DFT results

EAM (force field) predicts that Co$_{2}$CuAg$_{4}$Al in No. 99 has a Hill shear modulus of 43.83 GPa, an isotropic Young's modulus in the Voigt–Reuss–Hill (VRH) scheme of 118.2 GPa, an ω$_{max}$(Γ) of the simulation cell of 274.7 1/cm, a Poisson's ratio (Voigt–Reuss–Hill average) of 0.348, an isotropic aggregate V$_{P}$ of 4.619 km/s and a polycrystalline transverse sound velocity of 2.228 km/s.

r2SCAN+D3(BJ)-ATM predicts that a free-standing 2D crystal of Nb$_{2}$Te in No. 129 (1 layer) has a formation energy of -0.29 eV/atom.

DFT (PBEsol) gives an Au substitutional on Cu (site 3 of 4) in MgY$_{3}$Cu$_{8}$ in No. 8 (1 in 24) a substitutional energy of -0.87 eV.

vdW-DF3-opt1 predicts that Br substituting for C in Ti2GaC MAX phase in P63/mmc (1 in 8) has a D(E) averaged from about 0.4 eV below to about 0.4 eV above E$_{F}$ of 0.459 states/eV per atom.